First-principles data

alpha-Al$_2$O$_3$ (R$\bar{3}$c), substitutional Mg on the Al site neighboring substitutional Si on the Al site, charge +1, spin 1/2, about C1 symmetry, nucleus: O with 3 Al at 1.87 to 2.05 Å and 1 Mg at 2.33 Å, with the most spin | HSE06 | ¹⁷O A-tensor eigenvalue of smallest magnitude: 60.1 MHz | principal component of A(¹⁷O) with the second-largest magnitude: 60.4 MHz | largest-magnitude principal value of the ¹⁷O hyperfine tensor: -270 MHz | core correction A$_{1c}$ to the ¹⁷O Fermi-contact hyperfine coupling: 92.5 MHz
monoclinic HfO2 (P21/c), Lu on Hf's site next to Sn on Hf's site, charge +1, spin 1, about C1 symmetry, nucleus: O with 2 Hf at 2.12 to 2.21 Å and 1 Lu at 2.23 Å, with the most spin | HSE06 | ¹⁷O A-tensor eigenvalue of smallest magnitude: 36.6 MHz | principal component of A(¹⁷O) with the second-largest magnitude: 37.4 MHz | largest-magnitude principal value of the ¹⁷O hyperfine tensor: -141 MHz | core correction A$_{1c}$ to the ¹⁷O Fermi-contact hyperfine coupling: 50.2 MHz